First-principles data

Formula & Functional & Remark & Result \\
\hline
Pt$_3$Bi electrode on a-ZrO$_2$ & r2SCAN with HSE06 band edges & a learned potential made the glass; doubtful & p-type Schottky barrier height 3.362 eV \\
monolayer PtSe2 on VTe2 & r2SCAN+rVV10 & - & unrelaxed interfacial cleavage energy 0.298 J/m^2; interfacial separation d$_{int}$ 3.41 Å; WF of the contact 4.829 eV; vacuum-level shift ΔE$_{vac}$ upon sheet adsorption 0.130 eV \\
LaAlO$_3$(110) [Pm$\bar{3}$m] (distorted by relaxation)/Pd(110) [Fm$\bar{3}$m] & r2SCAN+rVV10 & an idealized interface; this method failed its lab check & reciprocal of the relaxed-ion interface capacitance per unit area 0.3 m²/F; ΔEOT in the static (relaxed-ion) limit 0.1 Å \\
Pd/AlN(000$\bar{1}$) Schottky contact & r2SCAN with HSE06 band edges & this method failed its lab check & n-type Schottky barrier height 3.80 eV; p-type Schottky barrier height 1.81 eV \\
Pd(001) on a MoC(10$\bar{1}$1) (tungsten carbide structure) substrate & r2SCAN+rVV10 & - & reversible work per unit area to separate the interface into two free surfaces 4.50 J/m^2; adhesion energy W$_{ad}$ (capped at twice the metal's surface energy) 4.20 J/m^2; Young's contact angle 0 degrees; equilibrium interface separation d$_{eq}$ 2.01 Å \\
a-AlBO$_3$/4H-SiC interface & r2SCAN with hybrid band edges & a learned potential made the glass; this method failed a lab check: barrier for electrons & barrier height for electrons going from 4H-SiC to AlBO$_3$ 1.786 eV \\
RbDyS$_2$(10$\bar{1}$4) [R$\bar{3}$m]/FeP$_2$(010) [Pnnm] heterojunction & r2SCAN+rVV10 with HSE06 band edges & 4f levels left out & barrier height for holes going from RbDyS$_2$ to FeP$_2$ -0.59 eV; barrier height for electrons going from FeP$_2$ to RbDyS$_2$ 0.93 eV \\
CdSnP$_2$(101) [I$\bar{4}$2d]/CdSnAs$_2$(101) [I$\bar{4}$2d] heterojunction, coincidence cell 3 & r2SCAN+rVV10 with HSE06 band edges & not checked against measurements & barrier height for holes going from CdSnP$_2$ to CdSnAs$_2$ -0.46 eV; barrier height for electrons going from CdSnAs$_2$ to CdSnP$_2$ 0.54 eV \\
Ti(0001) on a ZrO$_2$(101) (tetragonal zirconia structure) substrate & r2SCAN+rVV10 & - & equilibrium interface separation d$_{eq}$ 1.19 Å \\
TmMg(100) [Pm$\bar{3}$m]/Zn$_3$P$_2$(001) [P4$_2$/nmc] & r2SCAN+rVV10 & this method failed a lab check: work of separation & work per unit area to separate the interface into two free surfaces 2.88 J/m^2 \\
vertical PbI$_2$/BiBrTe heterostructure of monolayers & r2SCAN+rVV10 & - & interlayer binding energy per unit area 9.43 meV/Å^2; interface spacing 3.755 Å; interfacial dipole shift -0.038 eV \\
HfN(100) [Fm$\bar{3}$m]/BeS(100) [F$\bar{4}$3m] & r2SCAN+rVV10 & - & shortest nearest-neighbor distance across the interface 1.67 Å; interface dipole (ID) -1.25 eV \\